Computed values

At the r2SCAN level, PdBF₅ [P4/n, No. 85] shows a ⟨μ_spin(Pd)⟩ including induced moments of 2 μB.
At the r2SCAN level, Ca₄Rb₃F₁₂ [Im3̄, No. 204] shows a ⟨μ_spin(F)⟩ including induced moments of 0.08 μB.
At the r2SCAN+U level, ZnEuSi [P6₃/mmc, No. 194] shows a ⟨μ_spin(Eu)⟩ including induced moments of 7.03 μB.
According to r2SCAN+U+rVV10, TlSrMnCl6 [P-3] has a ⟨μ_spin(Mn)⟩ including induced moments of 5 μB.